First-principles data

compound  symmetry  theory  colour parameter L*  a* value  CIELAB b*  metric chroma C*ab
Mg2RuIn  No. 71  r²SCAN  70  2  -5  5
Ni  P63/mmc  r²SCAN  87  2  -1  2
Ag2AuAl  P4/nmm  r²SCAN  88  -2  0.00  2
GdAg2Si2  I4/mmm  r²SCAN  75  0.00  3  3